First-principles data

We ran r²SCAN on interstitial B in hexagonal tantalum mononitride (TaN) (P-62m) (other low-lying configuration, B substitutes for a kicked-out N, 1 N nearest neighbours, distorted N sublattice, 0.29 Å off the nearest ideal N site) (remark: not checked against measurements) and found that its energy relative to r2SCAN's most stable site (B next to 1 N, host N displaced off the lattice sites), without zero-point energy is 0.05 eV.
When a Ta substitutional on Hf adjacent to a Sr substitutional on Hf in monoclinic hafnium dioxide (charge -2, spin 1/2, about C1 symmetry, nucleus: O with 3 Hf at 2.06 to 2.33 Å and 1 Ta at 2.29 Å, 2.29 Å from the atom with the most spin) is calculated with r²SCAN on HSE06 geometries (remark: the sign means little, as η is near 1), the e²qQ/h for ¹⁷O is 1.20 MHz.
We ran ωB97M-V//ωB97X-D3(BJ) on the gas-phase abstraction Rh(EtCp)(CO)2 + H → Rh(cyclo[C(CHCH3)CHCHCHCH])(CO)2 + H2 and found that its Eckart tunneling correction factor for the highest transition state at 100 °C is 3.4, its Eckart tunneling correction factor for the highest transition state at 200 °C is 2.1, its Eckart tunneling correction factor for the highest transition state at 300 °C is 1.7 and its Eckart tunneling correction factor for the highest transition state at 400 °C is 1.5.
When the reaction Ru(hfac)2(CO)2* → Ru(hfac)2(CO)* + CO* on Ru(0001) precovered with 12.6 Si per nm² (1.59 nm² cell, hfac: hexafluoroacetylacetonate) is calculated with rev-vdW-DF2 (remark: the layer has a lower arrangement that the search missed; the surface itself rearranges; the search may have missed a lower arrangement of the layer), the Ru-C bond length in the transition state (breaking bond) is 2.73 Å, the imaginary frequency of the transition state (magnitude, rigid slab) is 85 cm-1, the Bader charge on the adsorbate in the transition state (net) is -2.45 e and the ΔZPE‡ (forward) is 0.00 eV.